1. hydroxylated (0001) surface of α-Al2O3 with a bridging OH density of 15.3 nm⁻², Al atom (in AlClHO; bonded to O and Cl, and to 3 O of the surface) of the adsorbed product of the step O-AlCl2* + H2O → O-AlCl(OH)* + HCl (earlier: AlCl3 monomer binds at O-H and loses Cl as HCl), 0.73 nm⁻² coverage: PBEsol ΔSCF on r²SCAN+rVV10 geometries (remark: not checked against measurements; the product may have lower forms) aluminum 2p3/2 core-electron binding energy shift (ΔCEBE) from Al bonded to 3 Cl in gaseous AlCl3 -4.40 eV